## LaY2In6 in No. 191, (10-10) surface plane, 7.4 Å film
PBEsol results
remark: doubtful
electronic density of states near the Fermi level (within about 0.2 eV): 0.759 states/eV per atom

## La2PdGa in No. 123, (110) surface plane, 7.7 Å film
r2SCAN+SOC results
remark: doubtful
electronic density of states near the Fermi level (within about 0.2 eV): 0.829 states/eV per atom

## ZnVO3 in Pnma, (100) surface, 7.7 Å film
r2SCAN+D3(BJ) results
electronic density of states near the Fermi level (within about 0.2 eV): 0.201 states/eV per atom
spin polarization P close to the Fermi level: 100 %
highest spin magnetic moment among all atomic sites: 1.312 μB

## NbRh5In4 in No. 123, (101) surface plane, 11.9 Å film
vdW-DF3-opt2 results
electronic density of states near the Fermi level (within about 0.2 eV): 0.600 states/eV per atom

## Ti2NbIn in Fm-3m, (110) surface, 4.6 Å film
LDA results
electronic density of states near the Fermi level (within about 0.2 eV): 1.427 states/eV per atom

## LaInO in P4/nmm, (100) surface, 10.1 Å film
HSE06 results
electronic density of states near the Fermi level (within about 0.2 eV): 0.172 states/eV per atom

## V2Sn3Se10 in No. 12, isolated sheet, 2 layers
r2SCAN+D3(BJ) results
electronic density of states near the Fermi level (within about 0.2 eV): 0.312 states/eV per atom
spin polarization P close to the Fermi level: 64.37 %
highest spin magnetic moment among all atomic sites: 1.483 μB

## Mg5Bi, thin film exposing the (10-10) face, about 8 Å thick ({11-20} on the underlying hexagonal axes)
LDA results
electronic density of states near the Fermi level (within about 0.2 eV): 0.435 states/eV per atom

## La3Pt2NiIn3 in No. 189, (10-10) surface plane, 13.1 Å film
HSE06 results
electronic density of states near the Fermi level (within about 0.2 eV): 0.636 states/eV per atom

## Ir2ZnGa in No. 123, (110) surface plane, 6.4 Å film
HISS results
electronic density of states near the Fermi level (within about 0.2 eV): 0.280 states/eV per atom

## NbRhAu in No. 107, (110) surface plane, 9.5 Å film
PBEsol results
electronic density of states near the Fermi level (within about 0.2 eV): 0.606 states/eV per atom

## MgYPdAu, thin film exposing the (110) face, about 12 Å thick, with Cu for the outermost Au
PBEsol results
electronic density of states near the Fermi level (within about 0.2 eV): 0.604 states/eV per atom